When intermetallic LaPtCu2Ga2 in Cmmm, #65 is calculated with r2SCAN, the magnitude of e²qQ/h at the Cu site is 7.27 MHz, the position of the highest-frequency peak in the copper NQR spectrum is 3.66 MHz, the EFG tensor eigenvalue Vzz for Ga is -6.19 ×10²¹ V/m², the Ga quadrupolar asymmetry parameter ηQ is 0.45, the magnitude of e²qQ/h at the Ga site is 25.6 MHz and the position of the highest-frequency peak in the gallium NQR spectrum is 13.2 MHz.

We ran r²SCAN+rVV10 on LaIBrF in R3m, #160 and found that its magnitude of e²qQ/h at the I site is 118 MHz, its position of the highest-frequency peak in the iodine NQR spectrum is 35.4 MHz, its EFG tensor eigenvalue Vzz for Br is 2.35 ×10²¹ V/m², its Br quadrupolar asymmetry parameter ηQ is 0.00, its magnitude of e²qQ/h at the Br site is 17.5 MHz and its position of the highest-frequency peak in the bromine NQR spectrum is 8.77 MHz.

We ran r²SCAN+rVV10 on manganese tantalum telluride (MnTaTe2) in Cmce, #64 and found that its magnitude of e²qQ/h at the Ta site is 1377 MHz and its position of the highest-frequency peak in the tantalum NQR spectrum is 278 MHz.

We ran r2SCAN on vanadium palladium antimonide (V2Pd8Sb) in C2/m, #12 and found that its magnitude of e²qQ/h at the Sb site is 120 MHz and its position of the highest-frequency peak in the antimony NQR spectrum is 32.9 MHz.

We ran r2SCAN on Li2BiIO6 in R-3, #148 and found that its magnitude of e²qQ/h at the Bi site is 172 MHz, its position of the highest-frequency peak in the bismuth NQR spectrum is 28.7 MHz, its EFG tensor eigenvalue Vzz for I is 0.24 ×10²¹ V/m², its I quadrupolar asymmetry parameter ηQ is 0.00, its magnitude of e²qQ/h at the I site is 3.94 MHz and its position of the highest-frequency peak in the iodine NQR spectrum is 1.18 MHz.

When C32H28Cl2CuN4O2 in P-1 is calculated with r²SCAN+rVV10, the magnitude of e²qQ/h at the O site is 8.54 MHz, the position of the highest-frequency peak in the oxygen NQR spectrum is 2.55 MHz, the EFG tensor eigenvalue Vzz for Cl is 12.9 ×10²¹ V/m², the Cl quadrupolar asymmetry parameter ηQ is 0.09, the magnitude of e²qQ/h at the Cl site is 25.4 MHz and the position of the highest-frequency peak in the chlorine NQR spectrum is 12.7 MHz.

We ran r2SCAN on CsIOF4 in Pnma, #62 and found that its magnitude of e²qQ/h at the I site is 1443 MHz, its position of the highest-frequency peak in the iodine NQR spectrum is 433 MHz, its EFG tensor eigenvalue Vzz for O is 16.3 ×10²¹ V/m², its O quadrupolar asymmetry parameter ηQ is 0.01, its magnitude of e²qQ/h at the O site is 10.1 MHz and its position of the highest-frequency peak in the oxygen NQR spectrum is 3.03 MHz.

When intermetallic SrCu4Al2 in I4/mcm, #140 is calculated with r2SCAN, the magnitude of e²qQ/h at the Cu site is 16.0 MHz, the position of the highest-frequency peak in the copper NQR spectrum is 8.08 MHz, the EFG tensor eigenvalue Vzz for Al is -1.94 ×10²¹ V/m², the Al quadrupolar asymmetry parameter ηQ is 0.36, the magnitude of e²qQ/h at the Al site is 6.88 MHz and the position of the highest-frequency peak in the aluminum NQR spectrum is 2.02 MHz.

When intermetallic HfTaRu2 in P4/mmm, #123 is calculated with r2SCAN, the magnitude of e²qQ/h at the Ta site is 32.9 MHz, the position of the highest-frequency peak in the tantalum NQR spectrum is 7.06 MHz, the EFG tensor eigenvalue Vzz for Ru is 0.75 ×10²¹ V/m², the Ru quadrupolar asymmetry parameter ηQ is 0.00, the magnitude of e²qQ/h at the Ru site is 8.34 MHz and the position of the highest-frequency peak in the ruthenium NQR spectrum is 2.50 MHz.

We ran r2SCAN on Y8CP3S3 in R-3m, #166 and found that its magnitude of e²qQ/h at the S site is 1.41 MHz and its position of the highest-frequency peak in the sulfur NQR spectrum is 0.729 MHz.

We ran r²SCAN+U on cesium sodium cobalt oxide (Cs2NaCoO4) in P21/m, #11 and found that its magnitude of e²qQ/h at the Co site is 25.3 MHz and its position of the highest-frequency peak in the cobalt NQR spectrum is 5.34 MHz.

When TaV14Mo in Cmmm is calculated with r2SCAN, the magnitude of e²qQ/h at the Mo site is 0.784 MHz and the position of the highest-frequency peak in the molybdenum NQR spectrum is 0.216 MHz.

When intermetallic SrCuGa2 in Cmcm, #63 is calculated with r2SCAN, the magnitude of e²qQ/h at the Cu site is 10.1 MHz, the position of the highest-frequency peak in the copper NQR spectrum is 5.70 MHz, the EFG tensor eigenvalue Vzz for Ga is 5.29 ×10²¹ V/m², the Ga quadrupolar asymmetry parameter ηQ is 0.52, the magnitude of e²qQ/h at the Ga site is 21.9 MHz and the position of the highest-frequency peak in the gallium NQR spectrum is 11.4 MHz.

We ran r2SCAN on ordered Hf1.5Zr0.5Co in Fmm2, #42 and found that its magnitude of e²qQ/h at the Co site is 22.1 MHz and its position of the highest-frequency peak in the cobalt NQR spectrum is 4.73 MHz.

When InTiSbO6 in P-31c, #163 is calculated with r2SCAN, the magnitude of e²qQ/h at the Ti site is 13.1 MHz, the position of the highest-frequency peak in the titanium NQR spectrum is 2.80 MHz, the EFG tensor eigenvalue Vzz for Sb is 3.48 ×10²¹ V/m², the Sb quadrupolar asymmetry parameter ηQ is 0.00, the magnitude of e²qQ/h at the Sb site is 45.7 MHz and the position of the highest-frequency peak in the antimony NQR spectrum is 13.7 MHz.

When intermetallic BaPdPtZn in R3m, #160 is calculated with r2SCAN, the magnitude of e²qQ/h at the Pd site is 162 MHz, the position of the highest-frequency peak in the palladium NQR spectrum is 48.7 MHz, the EFG tensor eigenvalue Vzz for Zn is 9.05 ×10²¹ V/m², the Zn quadrupolar asymmetry parameter ηQ is 0.00, the magnitude of e²qQ/h at the Zn site is 26.7 MHz and the position of the highest-frequency peak in the zinc NQR spectrum is 8.01 MHz.